Computed values

[HSE] beta-Si3N4, Cr_Si defect, charge +1, spin 1/2, about Cs symmetry, nucleus: N with 2 Si at 1.76 to 1.77 Å and 1 Cr at 1.77 Å, 1.77 Å from the atom with the most spin, mean of 3 alike: isotropic ¹⁴N hyperfine coupling a = -9.76 MHz, axial ¹⁴N hyperfine coupling b (A∥ = a + 2b) = -3.58 MHz, quadrupole coupling eQVzz/h of ¹⁴N = -0.53 MHz, field-gradient asymmetry η = 0.67, net spin on the atom (in its Voronoi cell) = -0.072 electrons, net s spin on the atom (in its PAW sphere) = -0.005 electrons